Computed values

bare (111) face of copper, reaction CoCp2 → C10H9Co* + H* (by C-H scission; CoCp2 = bis(cyclopentadienyl)cobalt) at a full inhibitor layer of aniline (bound by aniline → C6H6N* + ½ H2; 5.4 per nm²), less one molecule per cell,, 1.48 nm² cell by rev-vdW-DF2//r²SCAN+rVV10 (remark: not checked against measurements) => reaction energy (from the separated reactants to the adsorbed products) 2.57 eV